ordered Ga0.25Al0.75N (space group Pm) (Pm ordering, 33% unlike pairs) was studied in MACE-MPA-0 (machine-learned potential), where its E − E(Pmc21 order, 42% unlike pairs) equals 1.029 meV/atom.